Within r2SCAN meta-GGA, ScZnCsSe$_{2}$S [No. 63] is found to have a net magnetization of 0.00 Bohr magnetons per atom.

Within r2SCAN+rVV10, Mg2HgSe2 [P3c1] is found to have a net magnetization of 0.00 Bohr magnetons per atom.

Within DFT (PBEsol), Ca$_{4}$Sb$_{5}$ [No. 139] is found to have a net magnetization of 0.00 Bohr magnetons per atom.

scheelite-type thallium(I) perrhenate was studied in HSE06 hybrid DFT, where its net magnetization equals 0.00 Bohr magnetons per atom.